DFT results

Crystal, Symmetry, Functional, ε_static (polaron model input)
monoclinic Be₄IBrF₆, C2, DFT (r2SCAN), 4.2